Simulation summary

When TiRuO3 (R3c) (ε_[0001] = +2%, uniaxial) is calculated with DFT-PBE, the computed minimum direct band gap is 0.335 eV.
We ran DFT-PBE on Ag2Cu2OS (Cmm2) (-3% uniaxial strain along [100], other dimensions held) and found that its computed minimum direct band gap is 0.594 eV.